DFT results

Formula	Space group	Case	Functional	Remark	Isotropic part of the ¹¹⁵In hyperfine interaction [MHz]	Axial hyperfine parameter b for indium-115 (with A∥ = a + 2b) [MHz]
bixbyite In₂O₃	Ia3̄, #206	tellurium replacing oxygen, charge +1, spin 1/2, about C1 symmetry, nucleus: In with 6 O at 2.13 to 2.22 Å, 5.51 Å from the atom with the most spin	DD-PBE0 on HSE06 geometries	this charge is never the stable one; the isotropic part lacks core polarization	49.5	1.63